With r2SCAN+rVV10, we obtain for AuTiP (P2_1/m) a formation enthalpy of -0.81 eV per atom.
Calculations on Cr2Si (P4_2/mmc) with r2SCAN+rVV10 yield a formation enthalpy of -0.13 eV per atom.
Experiment gives Ge2Sb2Te5 (layered tetradymite-like, P-3m1) a formation enthalpy of -96.16 kJ/mol, or -0.1107 eV/atom (298 K, silver-saturated, extrapolated from 455-505 K, EMF of galvanic cells). Calculations on Ge2Sb2Te5 (P3m1) with r2SCAN+D4 yield a formation enthalpy of -0.08 eV per atom.
With r2SCAN+rVV10, we obtain for Sn2OS3 (P2/m) a formation enthalpy of -0.82 eV per atom.
Calculations on Ga2La2BaAs4 (P2_1/c) with r2SCAN yield a formation enthalpy of -1.19 eV per atom.
With r2SCAN+rVV10, we obtain for B13As3 (P1) a formation enthalpy of -0.11 eV per atom.
Calculations on SnCuMn (F-43m) with r2SCAN yield a formation enthalpy of -0.09 eV per atom.
Calculations on LiSc2O3 (Cmcm) with r2SCANh yield a formation enthalpy of -3.22 eV per atom.